- baddeleyite-type HfO2, H at an interstitial site adjacent to H at an interstitial site, charge -1, spin 1/2, about Ci symmetry, nucleus: Hf with 2 H at 2.05 to 2.49 Å and 7 O at 2.07 to 2.28 Å, 2.05 Å from the atom with the most spin, mean of 2 alike: PBEsol on HSE06 geometries (remark: hardly checked against measurements for such a metal; this charge is never the stable one; the orbital term is left out, and may be large; the isotropic part lacks core polarization) ¹⁷⁷Hf Fermi contact hyperfine interaction 56.4 MHz, ¹⁷⁷Hf anisotropic hyperfine parameter b (A∥ = a + 2b) 8.39 MHz